According to r²SCAN, Mo4NiMg3N8 (space group P63/mmc, hexagonal) has a maximum on-site magnetic moment of 1.50 Bohr magnetons, a magnetisation μ_0M of 0.00 T and a lowest energy among non-FM spin configurations, referenced to FM of -14 meV per magnetic atom.
At the r2SCAN+rVV10 level, HfGaSbO6 (space group P21/c, monoclinic) (spin polarization neglected) shows a ΔH_f of -2.51 eV per atom.
According to r2SCAN+rVV10, IrBi2Te5 (space group C2/m, monoclinic) has an average volume per atom of 30.6 Å^3/atom.
According to G₀W₀@r2SCAN, before the exciton, BeHgS2 (space group I-42d, tetragonal) has a calculated QP gap E_g (G₀W₀, no e–h interaction) of 2.82 eV.
According to r²SCAN, AlN3O9 (space group P-3c1, trigonal) has a ΔH_f of -0.75 eV per atom.
At the r2SCAN+rVV10 level, PtC (space group P1, triclinic) (remark: the magnetic order is undecided) shows a maximum on-site magnetic moment of 0.33 Bohr magnetons, a magnetisation μ_0M of 0.04 T, an abs(P(E_F)) of 3 % and a lowest energy among non-FM spin configurations, referenced to FM of 0.0 meV per magnetic atom.
At the r2SCAN+rVV10 level, Ag2MnV3S8 (space group P213) shows a ΔH_f of -0.87 eV per atom.
According to r²SCAN, the (10-10) surface of CoNi6Ga (space group P-6m2) has a γ_surf of 2.10 J/m².
According to r²SCAN, SrSn4 (space group R-3m) has a ρ of 5.43 g/cm3, a ΔE vs. competing phases of 29 meV per atom, a cohesive energy per atom of 3.30 eV per atom and a total density of states (TDOS) at E_F of 0.06 per eV per atom.
At the r2SCAN+rVV10 level, Ru2ZrO7 (space group P21/c, monoclinic) shows an average volume per atom of 11.3 Å^3/atom.
At the r²SCAN level, VMg3O4 (space group Cmm2, orthorhombic) shows a net spin moment of 0.00 μ_B/atom.
According to r2SCAN+rVV10, Cu3LaSb2 (space group P21/m, monoclinic) has a ρ of 7.83 g/cm3, a ΔE vs. competing phases of 16 meV per atom, a cohesive energy per atom of 4.25 eV per atom and a total density of states (TDOS) at E_F of 0.28 per eV per atom.